| formula | symmetry | theory | result |
|---|---|---|---|
| Hg2SnS2Br2 | P21/c | r2SCAN+rVV10 shifted to the HSE06 gap | long-wavelength limit of the optical refractive index n_∞ 2.48; optical dielectric constant 6.14; refractive index n (λ = 589 nm) 2.66; Δn(λ → ∞) 0.071; Δn at 589 nm 0.088; Abbe number 9.9 |
| RbMg4AsP2 | P4/mmm | r2SCAN+SOC | spin-orbit-induced spin splitting in the valence band 0.00 meV; valence-band spin-splitting coefficient α 0.00 eV Å; spin-orbit-induced spin splitting in the conduction band 0.00 meV; k-linear conduction-band spin-splitting coefficient 0.00 eV Å |